crystal, symmetry, case, functional, remark, result
W (bcc) sigma-5 (210)[001] symmetric tilt boundary containing P, -, 1 solute atom per 0.90 nm², r2SCAN, this method missed its lab check; may depend strongly on the coverage, solute segregation energy to the lowest-energy site from a substitutional site in bulk W (negative if bound) -3.50 eV
amorphous SiO2 with a surface OH concentration of 4.1 × 10¹⁴ cm⁻², -, "etch step (*O)SiF3 + HF(g) + NH3(g) → *OH + NH3(g) + SiF4(g) (HF breaking the last Si-O back bond, with NH3 as the proton's relay; once the site has reacted with 2 HF), Si site, starting bonds (Å): F 1.57, F 1.57, F 1.57, O 1.59, cell 1.45 nm²", HSE06-D3(BJ)//r²SCAN+rVV10, "r2SCAN+rVV10 missed its lab check on barriers; a higher saddle may lie on the way; a lower path may exist; one patch of a glass that a learned potential made; one site of one small amorphous model; the saddle covers only a later part of the step; the saddle covers only part of the step; the saddle may be that of another motion; the surface is metastable, as it has a lower form", "barrier for the reverse step, starting from the adsorbed products 0.13 eV"
gaseous MoH(SiH3)(CO)3, -, -, ωB97X-D3(BJ), "a species has a lower, rearranged form", total dipole moment 2.01 D
OH-terminated MgO(111) with a bridging OH density of 13.1 nm⁻², -, "surface Mg atom (bonded to 5 O, and to F of the adsorbate; 1.1 Å below the adsorbate-free surface's top heavy atom; one of 3 alike) beside reacted CF2 (split into CHFO (with OH from the slab, with no bond to the surface) and F (on Mg)), surface coverage 1.09 nm⁻²", PBEsol ΔSCF on r²SCAN+rVV10 geometries, "its lab check passed, but had no case like this; its calibration, in a metal, may not carry over; other products may be lower", "Mg 2p3/2 BE (vs. E_vac of the adsorbate-free surface, one-point calibration to experiment) 51.72 eV"
low-density non-crystalline InGaZnO4 (mass density 5.53 g/cm³), -, "O atom (bonded to 1 In and 3 Zn; 2.95 Å from the defect) at an O vacancy with one H 2.6 Å away (charge -1; as H on metal; the missing O was bonded to 2 In and 1 Zn; the metals nearest to the vacant site are In at 1.5 Å, In at 1.9 Å, Zn at 3.3 Å, Zn at 3.4 Å and Zn at 3.5 Å)", r2SCAN, "such values missed their lab check; a learned potential made the glass; the structure isn't a minimum in HSE06; metals trap two of the electrons, and in HSE06 such forms are almost never as stable as charge +1", C_Q(¹⁷O) 2.34 MHz; quadrupolar asymmetry parameter ηQ 0.53
aluminum nitride, -, "Ga atom occupying an Al lattice site complexed with a H interstitial, charge 0, spin 1/2, about Cs symmetry, nucleus: Al with 4 N at 1.88 to 1.90 Å, 3.97 Å from the atom with the most spin, mean of 2 alike", HSE06, this charge is never the stable one; the isotropic part lacks core polarization, ²⁷Al isotropic hyperfine coupling constant 24.2 MHz; ²⁷Al anisotropic hyperfine constant b (A∥ = a + 2b) 2.64 MHz
SiO2/4H-SiC structure with polar interfaces, -, Si atom (bonded to 3 O at 1.64 to 1.67 Å and 1 Si at 2.63 Å; 1.3 Å from the defect's centre; 3.6 Å into the amorphous SiO2 from the interface at the C face (000-1) of 4H-SiC) at an O vacancy (charge 0; 2.5 Å into the amorphous SiO2 from the interface at the C face (000-1) of 4H-SiC) in a stack, r²SCAN ΔSCF on HSE06 geometries, atoms' shifts narrowly missed their lab check; one small model of the interface; the frozen core made Si's shifts 12% too large in test molecules, defect-induced shift in the Si 2p binding energy of the same atom -0.90 eV
"polar orthorhombic (Pca21) HfO2 with La on 6.25% of the cation sites, compensating vacancies on 1.56% of the O sites and uncompensated vacancies on 1.56% of the O sites", -, "stress-free, one quasi-random Hf30La2O62 cell", HSE06 on r²SCAN+rVV10 geometries, not checked against measurements, computed energy band gap (counting any defect levels) 1.2 eV
InAlP2 (P-4m2) with Be on 12.5% of the In sites (1.4×10²¹ cm⁻³), -, "ordered alloy, periodic array of neutral dopants, at the undoped r2SCAN lattice, no spin-orbit coupling", HSE06 on r²SCAN geometries, not checked against measurements, "EF depth below EV (undoped host in the RBA, same hole density p) 0.306 eV; N(EF) of the undoped host with rigid bands at the same hole concentration 9e+21 per eV per cm³"
4H-SiC, P63mc, "Mg on Si's site next to vanadium (V, which isn't a vacancy) on Si's site, 4H polytype, charge 0, spin 1/2, on the hexagonal site of Si and the quasi-cubic site of Si, about C1 symmetry, nucleus: Si with 4 C at 1.86 to 1.89 Å, 1.86 Å from the atom with the most spin", HSE06, the isotropic part lacks core polarization, Si-29 contact hyperfine constant 25.3 MHz; b(²⁹Si) (A∥ = a + 2b) 0.27 MHz
m-zirconia, -, "Cl atom occupying an O lattice site complexed with a Mg atom occupying a Zr lattice site, charge -1, on the O site with 3 Zr at 2.05 to 2.16 Å, atom: Zr with 6 O at 2.05 to 2.26 Å and 1 Cl at 2.54 Å, 2.5 Å from the defect", r²SCAN ΔSCF, "such values missed their lab check, which had only other elements", change in zirconium 3d binding energy from its perfect-crystal value -0.17 eV; initial-state Zr 3d binding-energy shift with respect to the pristine crystal -0.12 eV; final-state contribution to the Zr 3d core-level shift relative to the perfect crystal -0.05 eV
amorphous In-Ga-Zn oxide (In:Ga:Zn = 1:4:1), -, "In atom (bonded to 5 O and 1 H; to 6 O without the defect; 1.87 Å from the defect) at interstitial H (charge -1; as H on metal; nearest metals Ga at 1.8 Å, In at 1.9 Å, Ga at 2.2 Å, Ga at 3.2 Å and Ga at 3.3 Å)", r2SCAN, "not checked against measurements; a learned potential made the glass; usually not the lowest form at this charge; includes a lasting rearrangement of the glass; without the cell's charged background, about 0.2 eV higher per unit of positive charge; with the core hole its sign may differ", "In 1s binding energy shift without final-state effects, relative to the In average in the defect-free film -0.09 eV; initial-state In 1s core-level binding energy shift relative to the same atom in the defect-free structure 0.11 eV"
non-crystalline Ga2O3, -, "O atom (bonded to 3 Ga; 2.88 Å from the defect) (the higher in coupling of 2 such) at an O vacancy holding one H (charge -1; as H on metal; the missing O was bonded to 3 Ga; nearest metals Ga at 1.6 Å, Ga at 1.9 Å, Ga at 2.1 Å, Ga at 3.2 Å and Ga at 3.4 Å)", LAK on r²SCAN geometries, such values missed their lab check; a learned potential made the glass; metals trap two of the electrons, C_Q(¹⁷O) 5.45 MHz
O vacancy near the Al2O3/As-terminated GaAs(001) interface, -, "5.9 Å into the amorphous Al2O3 from interface 1, the upper As-terminated (001) face of GaAs against Al2O3, at a site bonded to 3 Al, Fermi level at the VBM of GaAs, against O2 molecules", r2SCAN, one site in one model; not checked against measurements, E_f (q = 0) 6.58 eV
hexagonal La2O3, P-3m1, "F on O's site next to Ge on La's site, charge -1, spin 1/2, on the O site with 4 La at a mean 2.39 Å, about C1 symmetry, nucleus: O with 5 La at 2.39 to 2.85 Å, 3.44 Å from the atom with the most spin", r²SCAN on HSE06 geometries, this charge is never the stable one; in a test radical the isotropic part was over 25% off the all-electron value, "¹⁷O isotropic hyperfine coupling constant -10.3 MHz; axial component of the ¹⁷O hyperfine tensor, (A∥ − A_iso)/2 -2.59 MHz"
a bilayer of α-In2Se3-type Al2Se3 (fourfold side down) sliding from AbBcA BcCaB to AbBcA CaAbC stacking, -, "sites lettered from the bottom, anions in capitals", r²SCAN+rVV10, -, lattice constant (fixed at the monolayer value) 3.748 Å